Computed values

rev-vdW-DF2 predicts that NiAl(110) slab with Al/Ni termination carrying adsorbed Al(N(CH₃)₂)F₂ has a minimum bond length from adsorbed-species aluminum to surface nickel of 2.35 angstrom, a d_min(Al_ads-Al_surf) of 2.85 angstrom, a minimum bond length from adsorbed-species nitrogen to surface aluminum of 2.04 angstrom, a minimum bond length from adsorbed-species fluorine to surface aluminum of 1.92 angstrom, an intramolecular Al–N bond length of the adsorbed species of 1.95 angstrom and an intramolecular C–N bond length of the adsorbed species of 1.48 angstrom.

LAK on r²SCAN geometries predicts that ZnO (P63mc) with Sb on 2.08% of the Zn sites (8.8×10²⁰ cm⁻³) (periodic array of neutral dopants, at the undoped r2SCAN lattice, site symmetry 3m, no spin-orbit coupling) (remark: the same calculation in HSE06 missed its lab check; another form is close in energy, and other methods may prefer it) has a theoretical energy gap change of the dopant-free host with an equal number of excess electrons in a homogeneous neutralizing background of -0.006 eV, a blue shift of the absorption edge of the undoped host at the same electron concentration in jellium of 1.136 eV, an optical effective mass of the undoped host with the same number of electrons added in a jellium background of 0.438 mₑ and a bare plasma energy of the jellium-doped host at the same electron density of 1.67 eV.

ωB97M-V//r²SCAN+rVV10 predicts that HfCl₄ on 4H-polytype SiC(000-1) whose top C atoms each carry one H (1.02 intact molecules per nm²) (remark: not checked against measurements) has an adsorbate binding energy Eb (more negative = stronger binding) of -0.47 eV.

r²SCAN ΔSCF gives Hᵢ–Hf_{Si} in α-quartz SiO₂ (P3₂21) (charge -1, atom: Si with 4 O at 1.63 to 1.67 Å and 1 H at 1.77 Å, 1.8 Å from the defect) (remark: such values missed their lab check; the frozen core may make Si's shifts 10 to 20% too large) a binding-energy shift of the Si 2p photoemission peak from its position in the defect-free material of -1.84 eV, an initial-state Si 2p binding-energy shift with respect to the pristine crystal of -1.51 eV and a screening contribution to the Si 2p binding-energy shift with respect to the pristine crystal of -0.33 eV.

HSE06 on r²SCAN geometries gives an O atom (bonded to 2 Ga and 1 Zn; 2.32 Å from the defect) at an O vacancy (charge +2; the missing O was bonded to 2 Ga and 1 Zn; nearest metals Ga at 1.9 Å, Ga at 2.0 Å, Zn at 2.2 Å, Zn at 3.1 Å and Ga at 3.2 Å) in amorphous Ga-Zn oxide (Ga:Zn = 1:1) (remark: such values missed their lab check; a learned potential made the glass; the sign means little, as η is near 1) a C_Q(¹⁷O) of 5.43 MHz.

r²SCAN+rVV10 predicts that a surface Mo atom (bonded to O and 10 Mo, and to C of the adsorbate; 1.1 Å below the adsorbate-free surface's top heavy atom; one of 2 alike) beside intact adsorbed hexafluorobutadiene on Mo(110), with half a layer of O in threefold hollows (2×1) (coverage 0.89 per nm²) (remark: a bond of the surface opens) has a d(Mo–O) of 2.10 angstrom, a length of the shortest molybdenum–molybdenum bond of 2.61 angstrom, a longest Mo–Mo bond length of 3.22 angstrom and a d(Mo–C_ads) of 2.24 angstrom.

HSE06 on r²SCAN geometries gives an O atom (bonded to 3 Ga; 3.99 Å from the defect) at interstitial H (charge -1; as H on metal; nearest metals Ga at 1.7 Å, Ga at 1.8 Å, Ga at 3.2 Å, Ga at 3.3 Å and Ga at 3.6 Å) in amorphous gallium zinc oxide with an atomic Ga:Zn ratio of 2:1 (remark: such values missed their lab check; a learned potential made the glass; usually not the lowest form at this charge; includes a lasting rearrangement of the glass) a C_Q(¹⁷O) of 4.43 MHz.

PBEsol on r²SCAN geometries gives the mean line of the regular O atoms 3 to 5.5 Å from the metal in the amorphous Al2O3 in a stack of amorphous Al₂O₃ sandwiched between TiN(001) electrodes with 5.2 additional O atoms/nm² (remark: one small model of the interface; the stack has a lower, rebuilt form) a site-to-site standard deviation of the initial-state O 1s binding energy shift of 0.58 eV.

PBEsol (partly with r²SCAN force constants) + T-matrix and Boltzmann transport gives the P_{Al} defect in sapphire (Al₂O₃) (defect charge +2, conc. 1E20 cm-3, w/o free-carrier scattering, directional avg.) (remark: the same calculation in r2SCAN missed its lab check on dopants that give free carriers; the defect's scattering is probably a little low) a lattice thermal conductivity at 300 K with a boundary scattering length of 20 nm of 11.3 W/m-K, a lattice thermal conductivity at 300 K with a boundary scattering length of 100 nm of 18.6 W/m-K and a lattice thermal conductivity at 300 K with a boundary scattering length of 1000 nm of 27.6 W/m-K.

r2SCAN gives the Hf_{Ga} defect in alpha-Ga₂O₃ (charge state +1) a Hf–O distance to the 3 nearest O neighbors of 2.00 angstrom, a radial force constant kr between Hf and each of its 3 nearest O neighbours of 12.4 eV/Å², an interatomic distance r between Hf and its 4th–6th closest O atoms of 2.13 angstrom and a bond-stretching force constant k between Hf and its 4th through 6th closest O atoms of 5.0 eV/Å².

r²SCAN + T-matrix predicts that the O_{N} defect in beta-Si₃N₄ (N 2c site on the threefold axis, -1 charge state) (remark: not checked against measurements; the defect's scattering is probably a little low; a weak resonance can come from the cell's size; this method makes the pure crystal's conductivity far too high) has a resonance frequency for phonon scattering of 5.5 THz.

ωB97X-D3(BJ) gives the reaction of MoF₆ with Si₂H₆ to form Mo(SiH₃)F₅ and SiH₃F in the gas phase a reacting Mo-F bond length in reactant 1 of 1.82 angstrom, a Mo–F Mayer bond order in the first reactant (reacting bond) of 0.97, a Hirshfeld partial charge on the Mo atom of the first reactant of 1.15 e, a silicon-silicon internuclear separation in the reacting bond of the second reactant of 2.33 angstrom, a Mayer bond order (MBO) of the second reactant's reacting Si–Si bond of 0.95 and a second reactant's Hirshfeld charge on the reaction-site silicon atom of 0.2 e.

harmonic transition-state theory on r²SCAN+rVV10//rev-vdW-DF2 predicts that the reaction Al(acac)(CH3)* → Al(CH3)* + acac* on Ru(10-15) (acac: acetylacetonate) (remark: the same calculation in rev-vdW-DF2 missed its lab check on barriers; the saddle is mainly another motion than the bond's breaking) has a 200 °C forward rate constant, log10(k/s⁻¹) of 2.5, a 300 °C forward rate constant, log10(k/s⁻¹) of 4.7, a 400 °C forward rate constant, log10(k/s⁻¹) of 6.2 and a log10 of the reverse rate coefficient in s⁻¹ per surface site at 300 °C, for unit coverages of the reacting species of 4.4.

optB88-vdW//rev-vdW-DF2 predicts that the dissociation of adsorbed Al(CH₃CH(CH₂)CH₃)F into adsorbed AlF and CH₃CH(CH₂)CH₃ on Al-terminated Al₃Ta(110) (remark: the same calculation in rev-vdW-DF2 missed its lab check; the saddle has no imaginary mode on a rigid slab) has an activation energy (Ea) relative to the adsorbed reactant state of 0.85 eV.

CCSD(T)//PBE0-D3(BJ) gives the gas-phase reaction Ti(nPr)Cl3 → TiHCl3 + propene (remark: not checked against measurements) a reaction enthalpy ΔHr at T = 298 K of 140.5 kJ/mol.

LAK on r²SCAN geometries predicts that an In atom (bonded to 4 O; to 5 O without the defect; 2.33 Å from the defect) at an O vacancy (charge +2; the missing O was bonded to 2 In and 1 Ga; nearest metals In at 2.3 Å, In at 2.5 Å, Ga at 3.0 Å, In at 3.2 Å and Ga at 3.4 Å) in InGaZnO₄ with an amorphous structure (remark: such values missed their lab check, which had only other elements; a learned potential made the glass) has a quadrupole coupling constant C_Q of ¹¹⁵In of 136 MHz.